Simulation summary

PBEsol run on B₂Co₂LaO₃Y₂ (I4/mmm), +1% biaxial strain in (001), no Poisson relaxation finished: density of electronic states g(E) within roughly 0.2 eV on either side of the Fermi level = 0.354 states/eV per atom, energy difference ΔE with respect to the unstrained lattice = 2.935 meV per atom, mean in-plane stress σ_∥ (positive = tensile) = 3.978 GPa
PBEsol+U run on PrAgAl3 (I4mm), +0.75% biaxial strain in the (100) plane finished: density of electronic states g(E) within roughly 0.2 eV on either side of the Fermi level = 0.248 states/eV per atom, spin polarisation of the electronic states near the Fermi level = -4.84 %, maximum site-projected spin moment = 1.929 Bohr magnetons